DFT results

V2AlC MAX phase (P63/mmc) | r2SCAN | electrical resistivity due to phonon scattering at 300 K in the direction of highest conductivity, calculated with r²SCAN: 13.72 μΩ·cm | ratio of the largest to the smallest principal resistivity calculated with r2SCAN: 4.52 | phonon-limited resistivity at 77 K from the Ziman formula (r2SCAN): 1.08 μΩ·cm | temperature coefficient of the phonon-limited resistivity at 300 K: 0.46 % per K | Drude relaxation time at 300 K (r2SCAN): 15.6 fs | r2SCAN plasma frequency: 4.11 eV
zirconium technetium arsenide (Zr6TcAs2) (P-62m, No. 189) | r2SCAN | electrical resistivity due to phonon scattering at 300 K in the direction of highest conductivity, calculated with r²SCAN: 72.85 μΩ·cm | ratio of the largest to the smallest principal resistivity calculated with r2SCAN: 4.53 | phonon-limited resistivity at 77 K from the Ziman formula (r2SCAN): 28.01 μΩ·cm | temperature coefficient of resistivity (TCR) due to electron-phonon scattering at 300 K, calculated with r2SCAN: 0.352 % per K | Drude relaxation time at 300 K (r2SCAN): 4.5 fs | r2SCAN plasma frequency: 2.68 eV
Heusler Cu2InLu | r2SCAN | electrical resistivity due to phonon scattering at 300 K in the direction of highest conductivity, calculated with r²SCAN: 14.04 μΩ·cm | ratio of the largest to the smallest principal resistivity calculated with r2SCAN: 1 | phonon-limited resistivity at 77 K from the Ziman formula (r2SCAN): 2.78 μΩ·cm | temperature coefficient of resistivity (TCR) due to electron-phonon scattering at 300 K, calculated with r2SCAN: 0.347 % per K | Drude relaxation time at 300 K (r2SCAN): 12.3 fs | r2SCAN plasma frequency: 5.32 eV
vanadium molybdenum phosphide (VMoP2) (P-6m2, No. 187) | r2SCAN | electrical resistivity due to phonon scattering at 300 K in the direction of highest conductivity, calculated with r²SCAN: 13.74 μΩ·cm | ratio of the largest to the smallest principal resistivity calculated with r2SCAN: 1.54 | phonon-limited resistivity at 77 K from the Ziman formula (r2SCAN): 1.33 μΩ·cm | temperature coefficient of the phonon-limited resistivity at 300 K: 0.42 % per K | Drude relaxation time at 300 K (r2SCAN): 14.7 fs | r2SCAN plasma frequency: 4.31 eV
niobium gallium carbide MAX phase | r2SCAN | electrical resistivity due to phonon scattering at 300 K in the direction of highest conductivity, calculated with r²SCAN: 18.79 μΩ·cm
magnesium titanium boride (Mg3Ti2B10) (P6/mmm, No. 191) | r2SCAN | electrical resistivity due to phonon scattering at 300 K in the direction of highest conductivity, calculated with r²SCAN: 6.34 μΩ·cm | ratio of the largest to the smallest principal resistivity calculated with r2SCAN: 4.84 | phonon-limited resistivity at 77 K from the Ziman formula (r2SCAN): 0.12 μΩ·cm | temperature coefficient of the phonon-limited resistivity at 300 K: 0.64 % per K | Drude relaxation time at 300 K (r2SCAN): 26.9 fs | r2SCAN plasma frequency: 4.60 eV
calcium nickel rhodium hydride (Ca2NiRhH6) (Fm-3m, No. 225) | r2SCAN | electrical resistivity due to phonon scattering at 300 K in the direction of highest conductivity, calculated with r²SCAN: 3.18 μΩ·cm | ratio of the largest to the smallest principal resistivity calculated with r2SCAN: 1 | phonon-limited resistivity at 77 K from the Ziman formula (r2SCAN): 0.22 μΩ·cm | temperature coefficient of resistivity (TCR) due to electron-phonon scattering at 300 K, calculated with r2SCAN: 0.716 % per K | Drude relaxation time at 300 K (r2SCAN): 58.3 fs | r2SCAN plasma frequency: 5.14 eV
calcium cobalt rhodium hydride (Ca2CoRhH6) (Fm-3m, No. 225) | r2SCAN | electrical resistivity due to phonon scattering at 300 K in the direction of highest conductivity, calculated with r²SCAN: 3.88 μΩ·cm | ratio of the largest to the smallest principal resistivity calculated with r2SCAN: 1 | phonon-limited resistivity at 77 K from the Ziman formula (r2SCAN): 0.38 μΩ·cm | temperature coefficient of resistivity (TCR) due to electron-phonon scattering at 300 K, calculated with r2SCAN: 0.626 % per K | Drude relaxation time at 300 K (r2SCAN): 54.8 fs | r2SCAN plasma frequency: 4.80 eV
lithium nickel silicide (Li2NiSi) (P4/nmm, No. 129) | r2SCAN | electrical resistivity due to phonon scattering at 300 K in the direction of highest conductivity, calculated with r²SCAN: 14.10 μΩ·cm
thiospinel CuIr2S4 | r2SCAN | electrical resistivity due to phonon scattering at 300 K in the direction of highest conductivity, calculated with r²SCAN: 144.42 μΩ·cm | ratio of the largest to the smallest principal resistivity calculated with r2SCAN: 1 | phonon-limited resistivity at 77 K from the Ziman formula (r2SCAN): 23.46 μΩ·cm | temperature coefficient of the phonon-limited resistivity at 300 K: 0.371 % per K | Drude relaxation time at 300 K (r2SCAN): 6.6 fs | r2SCAN plasma frequency: 2.27 eV
thorium beryllium silicide (ThBeSi) (P-6m2, No. 187) | r2SCAN | electrical resistivity due to phonon scattering at 300 K in the direction of highest conductivity, calculated with r²SCAN: 11.66 μΩ·cm | ratio of the largest to the smallest principal resistivity calculated with r2SCAN: 1.37 | phonon-limited resistivity at 77 K from the Ziman formula (r2SCAN): 1.51 μΩ·cm | temperature coefficient of resistivity (TCR) due to electron-phonon scattering at 300 K, calculated with r2SCAN: 0.41 % per K | electron mean free time in the Drude model at 300 K: 42.1 fs | r2SCAN plasma frequency: 3.01 eV
Li-Ca-Pb compound LiCaPb (P-6m2, No. 187) | r2SCAN | electrical resistivity due to phonon scattering at 300 K in the direction of highest conductivity, calculated with r²SCAN: 51.88 μΩ·cm | ratio of the largest to the smallest principal resistivity calculated with r2SCAN: 1.05 | phonon-limited resistivity at 77 K from the Ziman formula (r2SCAN): 10.30 μΩ·cm | temperature coefficient of resistivity (TCR) due to electron-phonon scattering at 300 K, calculated with r2SCAN: 0.356 % per K | electron mean free time in the Drude model at 300 K: 13.3 fs | r2SCAN plasma frequency: 2.61 eV
CFLa2 (P-3m1, No. 164) | r2SCAN | electrical resistivity due to phonon scattering at 300 K in the direction of highest conductivity, calculated with r²SCAN: 126.98 μΩ·cm | ratio of the largest to the smallest principal resistivity calculated with r2SCAN: 4.22 | phonon-limited resistivity at 77 K from the Ziman formula (r2SCAN): 24.20 μΩ·cm | temperature coefficient of resistivity (TCR) due to electron-phonon scattering at 300 K, calculated with r2SCAN: 0.38 % per K | Drude relaxation time at 300 K (r2SCAN): 8.2 fs | r2SCAN plasma frequency: 1.87 eV
scandium monohydride (P4/nmm, No. 129) | r2SCAN | electrical resistivity due to phonon scattering at 300 K in the direction of highest conductivity, calculated with r²SCAN: 34.63 μΩ·cm | ratio of the largest to the smallest principal resistivity calculated with r2SCAN: 1.98 | phonon-limited resistivity at 77 K from the Ziman formula (r2SCAN): 6.99 μΩ·cm | temperature coefficient of resistivity (TCR) due to electron-phonon scattering at 300 K, calculated with r2SCAN: 0.377 % per K | Drude relaxation time at 300 K (r2SCAN): 10.2 fs | r2SCAN plasma frequency: 3.05 eV
C15 Laves phase BaPd2 (Fd-3m) | r2SCAN | electrical resistivity due to phonon scattering at 300 K in the direction of highest conductivity, calculated with r²SCAN: 37.21 μΩ·cm | ratio of the largest to the smallest principal resistivity calculated with r2SCAN: 1 | phonon-limited resistivity at 77 K from the Ziman formula (r2SCAN): 8.20 μΩ·cm | temperature coefficient of resistivity (TCR) due to electron-phonon scattering at 300 K, calculated with r2SCAN: 0.34 % per K | Drude relaxation time at 300 K (r2SCAN): 33.4 fs | r2SCAN plasma frequency: 1.98 eV
Sc2NS (P63/mmc) | r2SCAN | electrical resistivity due to phonon scattering at 300 K in the direction of highest conductivity, calculated with r²SCAN: 19.51 μΩ·cm | ratio of the largest to the smallest principal resistivity calculated with r2SCAN: 8.47 | phonon-limited electrical resistivity at 77 K from the Ziman formula: 1.40 μΩ·cm | temperature coefficient of resistivity (TCR) due to electron-phonon scattering at 300 K, calculated with r2SCAN: 0.45 % per K | Drude relaxation time at 300 K (r2SCAN): 12.0 fs | r2SCAN plasma frequency: 3.84 eV
SrRhAs (P213) | r2SCAN | electrical resistivity due to phonon scattering at 300 K in the direction of highest conductivity, calculated with r²SCAN: 51.01 μΩ·cm | ratio of the largest to the smallest principal resistivity calculated with r2SCAN: 1 | phonon-limited resistivity at 77 K from the Ziman formula (r2SCAN): 9.31 μΩ·cm | temperature coefficient of resistivity (TCR) due to electron-phonon scattering at 300 K, calculated with r2SCAN: 0.354 % per K | Drude relaxation time at 300 K (r2SCAN): 17.2 fs | r2SCAN plasma frequency: 2.36 eV
AuHLaSi (P-3m1, No. 164) | r2SCAN | electrical resistivity due to phonon scattering at 300 K in the direction of highest conductivity, calculated with r²SCAN: 45.42 μΩ·cm | ratio of the largest to the smallest principal resistivity calculated with r2SCAN: 1.12 | phonon-limited resistivity at 77 K from the Ziman formula (r2SCAN): 7.92 μΩ·cm | temperature coefficient of resistivity (TCR) due to electron-phonon scattering at 300 K, calculated with r2SCAN: 0.38 % per K | Drude relaxation time at 300 K (r2SCAN): 13.1 fs | r2SCAN plasma frequency: 2.82 eV
scandium copper hydride (ScCuH) (P4/nmm, No. 129) | r2SCAN | electrical resistivity due to phonon scattering at 300 K in the direction of highest conductivity, calculated with r²SCAN: 14.85 μΩ·cm | ratio of the largest to the smallest principal resistivity calculated with r2SCAN: 1.22 | phonon-limited resistivity at 77 K from the Ziman formula (r2SCAN): 2.25 μΩ·cm | temperature coefficient of resistivity (TCR) due to electron-phonon scattering at 300 K, calculated with r2SCAN: 0.384 % per K | Drude relaxation time at 300 K (r2SCAN): 14.3 fs | r2SCAN plasma frequency: 4.65 eV
P3SeY4 (Pm-3m, No. 221) | r2SCAN | electrical resistivity due to phonon scattering at 300 K in the direction of highest conductivity, calculated with r²SCAN: 17.73 μΩ·cm | ratio of the largest to the smallest principal resistivity calculated with r2SCAN: 1 | phonon-limited resistivity at 77 K from the Ziman formula (r2SCAN): 2.07 μΩ·cm | temperature coefficient of resistivity (TCR) due to electron-phonon scattering at 300 K, calculated with r2SCAN: 0.383 % per K | Drude relaxation time at 300 K (r2SCAN): 18.6 fs | r2SCAN plasma frequency: 3.86 eV
L12 Ir3Pa | r2SCAN | electrical resistivity due to phonon scattering at 300 K in the direction of highest conductivity, calculated with r²SCAN: 6.17 μΩ·cm | ratio of the largest to the smallest principal resistivity calculated with r2SCAN: 1 | phonon-limited resistivity at 77 K from the Ziman formula (r2SCAN): 1.08 μΩ·cm | temperature coefficient of resistivity (TCR) due to electron-phonon scattering at 300 K, calculated with r2SCAN: 0.35 % per K | Drude relaxation time at 300 K (r2SCAN): 23.5 fs | r2SCAN plasma frequency: 5.81 eV
L12 Rh3Sc | r2SCAN | electrical resistivity due to phonon scattering at 300 K in the direction of highest conductivity, calculated with r²SCAN: 14.18 μΩ·cm | ratio of the largest to the smallest principal resistivity calculated with r2SCAN: 1 | phonon-limited resistivity at 77 K from the Ziman formula (r2SCAN): 2.14 μΩ·cm | temperature coefficient of resistivity (TCR) due to electron-phonon scattering at 300 K, calculated with r2SCAN: 0.36 % per K | electron mean free time in the Drude model at 300 K: 9.6 fs | r2SCAN plasma frequency: 5.99 eV
strontium platinum copper arsenide (Sr2PtCuAs2) (P-6m2, No. 187) | r2SCAN | electrical resistivity due to phonon scattering at 300 K in the direction of highest conductivity, calculated with r²SCAN: 25.92 μΩ·cm | ratio of the largest to the smallest principal resistivity calculated with r2SCAN: 73.36 | phonon-limited resistivity at 77 K from the Ziman formula (r2SCAN): 8.03 μΩ·cm | temperature coefficient of resistivity (TCR) due to electron-phonon scattering at 300 K, calculated with r2SCAN: 0.35 % per K | Drude relaxation time at 300 K (r2SCAN): 9.7 fs | r2SCAN plasma frequency: 3.61 eV
Li2PtAl (F-43m) | r2SCAN | electrical resistivity due to phonon scattering at 300 K in the direction of highest conductivity, calculated with r²SCAN: 7.23 μΩ·cm | ratio of the largest to the smallest principal resistivity calculated with r2SCAN: 1 | phonon-limited resistivity at 77 K from the Ziman formula (r2SCAN): 1.03 μΩ·cm | temperature coefficient of resistivity (TCR) due to electron-phonon scattering at 300 K, calculated with r2SCAN: 0.39 % per K | electron mean free time in the Drude model at 300 K: 11.8 fs | r2SCAN plasma frequency: 7.56 eV
NaThH4 (P4/mmm) | r2SCAN | electrical resistivity due to phonon scattering at 300 K in the direction of highest conductivity, calculated with r²SCAN: 27.33 μΩ·cm | ratio of the largest to the smallest principal resistivity calculated with r2SCAN: 1.41 | phonon-limited resistivity at 77 K from the Ziman formula (r2SCAN): 5.26 μΩ·cm | temperature coefficient of the phonon-limited resistivity at 300 K: 0.43 % per K | Drude relaxation time at 300 K (r2SCAN): 12.0 fs | r2SCAN plasma frequency: 3.66 eV
Zr-In compound ZrIn3 (I4/mmm, No. 139) | r2SCAN | electrical resistivity due to phonon scattering at 300 K in the direction of highest conductivity, calculated with r²SCAN: 13.67 μΩ·cm | ratio of the largest to the smallest principal resistivity calculated with r2SCAN: 1.09 | phonon-limited resistivity at 77 K from the Ziman formula (r2SCAN): 2.58 μΩ·cm | temperature coefficient of resistivity (TCR) due to electron-phonon scattering at 300 K, calculated with r2SCAN: 0.35 % per K | Drude relaxation time at 300 K (r2SCAN): 17.3 fs | r2SCAN plasma frequency: 4.49 eV
niobium beryllium boride (NbBeB) (I4_1md, No. 109) | r2SCAN | electrical resistivity due to phonon scattering at 300 K in the direction of highest conductivity, calculated with r²SCAN: 10.38 μΩ·cm
strontium palladium hydride (SrPdH2) (P4/mbm, No. 127) | r2SCAN | electrical resistivity due to phonon scattering at 300 K in the direction of highest conductivity, calculated with r²SCAN: 14.83 μΩ·cm | ratio of the largest to the smallest principal resistivity calculated with r2SCAN: 2.97 | phonon-limited resistivity at 77 K from the Ziman formula (r2SCAN): 4.70 μΩ·cm | temperature coefficient of resistivity (TCR) due to electron-phonon scattering at 300 K, calculated with r2SCAN: 0.445 % per K | Drude relaxation time at 300 K (r2SCAN): 23.2 fs | r2SCAN plasma frequency: 2.82 eV
lanthanum rhodium arsenide (LaRhAs) (I4_1md, No. 109) | r2SCAN | electrical resistivity due to phonon scattering at 300 K in the direction of highest conductivity, calculated with r²SCAN: 73.29 μΩ·cm
La-Cu-Al compound LaCu3Al2 (Cmmm, No. 65) | r2SCAN | electrical resistivity due to phonon scattering at 300 K in the direction of highest conductivity, calculated with r²SCAN: 13.98 μΩ·cm | ratio of the largest to the smallest principal resistivity calculated with r2SCAN: 1.34 | phonon-limited resistivity at 77 K from the Ziman formula (r2SCAN): 2.43 μΩ·cm | temperature coefficient of resistivity (TCR) due to electron-phonon scattering at 300 K, calculated with r2SCAN: 0.367 % per K | Drude relaxation time at 300 K (r2SCAN): 12.3 fs | r2SCAN plasma frequency: 4.99 eV
vanadium zinc carbide (V2ZnC) (P6_3/mmc, No. 194) | r2SCAN | electrical resistivity due to phonon scattering at 300 K in the direction of highest conductivity, calculated with r²SCAN: 56.60 μΩ·cm
antifluorite diiridium phosphide | r2SCAN | electrical resistivity due to phonon scattering at 300 K in the direction of highest conductivity, calculated with r²SCAN: 3.83 μΩ·cm | ratio of the largest to the smallest principal resistivity calculated with r2SCAN: 1 | phonon-limited electrical resistivity at 77 K from the Ziman formula: 0.62 μΩ·cm | temperature coefficient of resistivity (TCR) due to electron-phonon scattering at 300 K, calculated with r2SCAN: 0.37 % per K | Drude relaxation time at 300 K (r2SCAN): 20.3 fs | r2SCAN plasma frequency: 7.94 eV